Calculated properties

Compound  Symmetry  System  Functional  Remark  Mean electron mass [m_e]
ordered Pb$_2$CdO$_2$Br$_{0.5}$Cl$_{1.5}$  P1, #1  biaxial ε$_∥$ = +1.5%, (010) plane  DFT (LDA)  -  0.45
tristrontium tungstate (Sr$_3$WO$_6$)  C2/m, #12  biaxial ε$_∥$ = +2%, (010) plane  hybrid DFT (HSE06)  -  0.92
CaI2  Pnma  -  hybrid DFT (HSE06)  -  0.70
C$_6$H$_5$BrN$_2$  P-1, #2  -  HSE06+D3(BJ)  doubtful: the cell isn't fully relaxed  8.10
C$_2$I$_4$O$_2$Pt$_2$  C2/c, #15  -  r²SCAN+D3(BJ)  doubtful  2.34
Cl  Cmce  -  HSE06+D3  -  4.20
ordered K$_{0.5}$Rb$_{0.5}$CdSbCl$_6$  C2, #5  -  DFT (LDA)  -  1.07
cadmium metaborate (CdB$_2$O$_4$)  I4/m, #87  -  hybrid DFT (HSE06)  -  0.61
ScY2GaN4  Cmmm  -  hybrid DFT (HSE06)  -  0.31
Sb$_3$AlN$_2$As$_2$  P3m1, #156  -  DFT (r2SCAN)  doubtful: the gap is so narrow that the bands may be inverted  0.55
Rb2AgAuH6  I4/mmm  -  TASK  -  0.69
Cu$_2$CdTiSe$_2$Te$_2$  Fmm2, #42  -  DFT (r2SCAN)  -  0.80
MgZnSe2  R3m  -  DFT (r2SCAN)  -  0.16
CuPS3  P42/mnm  at 1 GPa  hybrid DFT (HSE06)  -  1.26
Sr4In6O12S  I-43m  -  DFT (r2SCAN)  -  0.44
ordered Rb$_2$K$_{0.5}$Na$_{0.5}$Sb  P-6m2, #187  -  DFT (r2SCAN)  -  0.15